CdPb3SSe3 [R3m], neutral Pb-on-S antisite defect (Pb(S)), 32-atom cell / r2SCAN meta-GGA / average outward breathing displacement of the defect's nearest neighbours: 0.086 Å / maximum host-atom displacement Δr_max: 0.143 Å